First-principles data

- As<sub>2</sub>Cs<sub>2</sub>CuNi [#26], (001) surface: DFT (r2SCAN) E<sub>surf</sub> 0.35 J/m²
- I<sub>5</sub>In<sub>3</sub>Sn [#164], (20-21) surface: r2SCAN+rVV10 E<sub>surf</sub> 0.15 J/m²
- Ba<sub>3</sub>Cl<sub>2</sub>MgS<sub>3</sub> [#193], (10-11) surface: r2SCAN+rVV10 E<sub>surf</sub> 0.62 J/m²
- yttrium hexaboride (YB<sub>6</sub>) [#221], (100) surface: DFT (PBE) (remark: perhaps lowered by a distortion) E<sub>surf</sub> 1.95 J/m²
- LiPtSbY [#216], (331) surface: DFT (r2SCAN) E<sub>surf</sub> 0.18 J/m²
- Cs<sub>2</sub>Mg<sub>2</sub>O<sub>12</sub>S<sub>3</sub> [#198], (110) surface: DFT (r2SCAN) E<sub>surf</sub> 0.73 J/m²
- AuGa<sub>3</sub>Yb<sub>4</sub> [#229], (211) surface: r2SCAN+rVV10 E<sub>surf</sub> 1.23 J/m²
- AsBaMg [#129], (001) surface: DFT (PBE) E<sub>surf</sub> 0.36 J/m²
- nickel monoboride (NiB) [#63], (111) surface, spin-paired calculation: DFT (r2SCAN) E<sub>surf</sub> 1.69 J/m²
- Ba<sub>2</sub>Be<sub>12</sub>Hf<sub>5</sub> [#166], (0001) surface: DFT (r2SCAN) E<sub>surf</sub> 0.30 J/m²
- Au<sub>2</sub>MgSc [#225], (100) surface: r2SCAN+rVV10 E<sub>surf</sub> 1.66 J/m²
- NNaSn [#186], (20-21) surface: r2SCAN+rVV10 (remark: may be polar) E<sub>surf</sub> 1.01 J/m²
- GaZr<sub>2</sub> [#140], (101) surface: DFT (r2SCAN) E<sub>surf</sub> 1.80 J/m²
- cubic scandium fluoride, (100) surface, another cut of the same face: DFT (r2SCAN) (remark: may be polar) E<sub>surf</sub> 2.08 J/m²
- BaZnBiSb [I4/mmm], (116) surface: r2SCAN+rVV10 E<sub>surf</sub> 0.67 J/m²
- AlCa<sub>6</sub>O<sub>2</sub>Sb [#123], (001) surface: DFT (r2SCAN) E<sub>surf</sub> 0.85 J/m²